DFT results

## unsupported 7-cation-layer Hf0.5Zr0.5O2 (210) slab cleaved from the antipolar Pbca phase, 10.0 x 5.2 x 5.1 Å reference cell for hkl, interleaved Hf and Zr planes, uncovered surfaces
r²SCAN+rVV10 results
remark: not checked against measurements
surface stress fxx (x along the 5.06 Å cell edge, tensile > 0): -1.92 N/m
surface stress σs perpendicular to the 5.06 Å cell vector (negative if compressive): 3.54 N/m
shear surface stress along the 5.06 Å cell edge (absolute value): 0.00 N/m